{"compound": "Fr2NbSCl5", "space_group": "#107", "method": "r²SCAN+rVV10", "hole mass (in the ab plane) [m_e]": 5.3, "hole mass (along c) [m_e]": 1.9}
{"compound": "C12H34Cl6O14Tb2", "space_group": "#2", "method": "r²SCAN+rVV10", "hole mass (at 30° from [1−11]) [m_e]": 5.4, "hole mass (at 14° from [11−1]) [m_e]": 14, "hole mass (at 13° from [1−1−1]) [m_e]": 20}
{"compound": "NaBCl4", "space_group": "#121", "method": "r2SCAN", "hole mass (in the ab plane) [m_e]": 1.8, "hole mass (along c) [m_e]": 2.0}
{"compound": "CsLiPuTe3", "space_group": "#63", "method": "r²SCAN+rVV10", "hole mass (along c) [m_e]": 0.87, "hole mass (along a) [m_e]": 3.3}
{"compound": "GdHoCu2O4", "space_group": "#164", "method": "r2SCAN", "hole mass (in the ab plane) [m_e]": 2.9, "hole mass (along c) [m_e]": 11}
{"compound": "ZnRhF5", "space_group": "#15", "method": "r2SCAN", "hole mass (along c) [m_e]": 1.9, "hole mass (normal to the bc plane) [m_e]": 20, "hole mass (along b) [m_e]": 23}
{"compound": "Ba2Pa(SH)S4", "space_group": "#36", "method": "r²SCAN+rVV10", "hole mass (along a) [m_e]": 1.2, "hole mass (along c) [m_e]": 3.3, "hole mass (along b) [m_e]": 7.5}
{"compound": "NiSnO3", "space_group": "R3c", "method": "r²SCAN+U", "hole mass (in the ab plane) [m_e]": 7.3, "hole mass (along c) [m_e]": 4.4}